Simulation summary

Compound & Symmetry & Theory & Fe$_{2}$As–Fe$_{2}$Sb mixing energy (P4/nmm endmembers as reference) [meV/atom] & Poisson's ratio (Hill) & Aggregate compressional wave velocity V$_{P}$ [km s⁻¹] & Polycrystalline shear wave velocity [km s⁻¹] & Θ$_{D}$ (elastic) [K] \\
\hline
tetragonal Fe$_{8}$Sb$_{3}$As & #107 & GGA-PBEsol & 39.82 & 0.334 & 4.131 & 2.061 & 281.9 \\